Calculations on monoclinic AcLaTl₂Se₄ [P2/m] with PBEsol yield an elastic Debye temperature of 175.0 K.

Calculations on rhombohedral RbLi₂BiCl₆ [R3̄] with r2SCAN yield an elastic Debye temperature of 174.1 K.

Calculations on monoclinic BaZnSeS [P2/m] with r2SCAN yield an elastic Debye temperature of 195.0 K.

With PBEsol, we obtain for orthorhombic AgCuGa₂Se₄ [Amm2] an elastic Debye temperature of 231.7 K.

Calculations on monoclinic Mg₃ZnHgSTe₄ [Cm] with PET-MAD-S 1.6+D3(BJ) (machine-learned potential) yield an elastic Debye temperature of 182.5 K.

With EAM (force field), we obtain for monoclinic TiCu₉ [C2/m] an elastic Debye temperature of 274.3 K.

Calculations on orthorhombic Ca₂MgPAs [Cmc2₁] with r2SCAN yield an elastic Debye temperature of 391.4 K.

With r2SCAN, we obtain for monoclinic Mg₂Ge₂P₃Sb [C2] an elastic Debye temperature of 339.0 K.

Calculations on orthorhombic Ba₃Ag₅ [Cmcm] with PBEsol yield an elastic Debye temperature of 167.0 K.

With PET-MAD-S 1.6 (machine-learned potential), we obtain for monoclinic Sn₄Hg₂Se₃Te₃ [Pm] an elastic Debye temperature of 143.8 K.

Calculations on LaNi2SbN [Cmcm] with PBEsol yield an elastic Debye temperature of 338.9 K.

Calculations on V4O2H7F [P1] with r2SCAN yield an elastic Debye temperature of 503.0 K.

With PET-OMat-S (machine-learned potential), we obtain for Nb4CoRu3Al2 [C2] an elastic Debye temperature of 288.9 K.

With PBEsol, we obtain for trigonal InMnGaF₆ [P312] an elastic Debye temperature of 224.3 K.

Calculations on Rh3Pb [Fmmm] with r2SCAN yield an elastic Debye temperature of 299.6 K.

With PBEsol, we obtain for rhombohedral HfZn₃Al₃ [R3̄m] an elastic Debye temperature of 378.0 K.

Calculations on orthorhombic CsRb₂CdF₅ [Immm] with SevenNet-l3i5 (machine-learned potential) yield an elastic Debye temperature of 203.0 K.

Calculations on SrRhO4 [C2/c] with MACE-MPA-0 (machine-learned potential) yield an elastic Debye temperature of 277.4 K.

With r2SCAN, we obtain for monoclinic CoPtB₂ [C2/m] an elastic Debye temperature of 294.8 K.

With PBEsol, we obtain for rhombohedral Sr₂AsCl [R3̄m] an elastic Debye temperature of 232.4 K.

With PET-OMat-S (machine-learned potential), we obtain for monoclinic HfScAl₃ [C2] an elastic Debye temperature of 400.0 K.

Calculations on orthorhombic Cs₂AsPS₆ [Imm2] with HSE06 yield an elastic Debye temperature of 113.8 K.

With PBEsol, we obtain for YAlNb2O8 [C2] an elastic Debye temperature of 548.7 K.

Calculations on triclinic Li₃Hg₂In₃Se₆S₂ [P1] with HSE06 yield an elastic Debye temperature of 198.1 K.

With r2SCAN, we obtain for trigonal Ba₃SrSi₈ [P3̄m1] an elastic Debye temperature of 362.6 K.

Calculations on Cs3RbF8 [Immm] with PET-MAD-S 1.6 (machine-learned potential) yield an elastic Debye temperature of 188.1 K.

Calculations on trigonal CaSn₂Te₃ [P3̄m1] with PBEsol yield an elastic Debye temperature of 222.7 K.

Calculations on monoclinic Ti₂NbPd₈ [C2/m] with PBEsol yield an elastic Debye temperature of 361.2 K.

With SevenNet-l3i5 (machine-learned potential), we obtain for K2HfHF5 [Amm2] an elastic Debye temperature of 305.6 K.

Calculations on orthorhombic NaCu₃ZrTe₂S₂ [Cmm2] with SevenNet-l3i5 (machine-learned potential) yield an elastic Debye temperature of 209.3 K.

With PBEsol, we obtain for orthorhombic Nb₂CuSi₂ [Immm] an elastic Debye temperature of 537.9 K.

Calculations on rhombohedral Zr₁₂AlGaO₂ [R3̄] with SevenNet-0 (machine-learned potential) yield an elastic Debye temperature of 186.1 K.